WTcCl$_6$ [P-31m, trigonal] by r2SCAN+U+rVV10 => calculated band-gap energy 0.40 eV
Ba$_3$Cd$_2$O$_3$Se$_2$ [R3m, rhombohedral], start: r²SCAN by GW (G₀W₀@r2SCAN) => calculated band-gap energy 3.26 eV
CuAu-type InGaAs$_2$ by HSE06 => calculated band-gap energy 0.63 eV; vs experimental value: Ga0.5In0.5As (alloy, F-43m): band gap = 0.81 eV
RbRa$_2$Br$_5$ [I4/mcm, tetragonal] by HSE06 => calculated band-gap energy 5.20 eV
BaFeON [I2$_1$2$_1$2$_1$, orthorhombic] by HSE06 => calculated band-gap energy 2.87 eV
Sr$_2$LaAl$_2$NbO$_9$ [P-3m1, trigonal] by HSE06 => calculated band-gap energy 4.42 eV
Ni$_2$Sc$_9$Te$_8$ [P-3m1, trigonal] by r2SCAN => calculated band-gap energy 0.00 eV
K$_2$LiBi [P6/mmm, hexagonal] by HSE06 => calculated band-gap energy 0.60 eV
KAgHgS$_2$ [I-4m2, tetragonal] by HSE06 => calculated band-gap energy 1.14 eV
Cs$_2$AgSbCl$_6$ [P4/mmm, tetragonal] by HSE06 => calculated band-gap energy 0.79 eV
LaThI$_6$ [Pm, monoclinic] by r2SCAN+rVV10 => calculated band-gap energy 0.00 eV
Tl3HgBr5 [I4/mcm] by HSE06 => calculated band-gap energy 2.55 eV
Rb2InH3 [P-3m1] by HSEsol => calculated band-gap energy 1.21 eV
FeOF [C2, monoclinic] by r2SCAN+U => calculated band-gap energy 2.51 eV
Cd$_2$SnGeAs$_4$ [I-4, tetragonal] by HSE06 => calculated band-gap energy 0.41 eV
Li$_7$N$_2$F [R3m, rhombohedral] by HSE06 => calculated band-gap energy 1.61 eV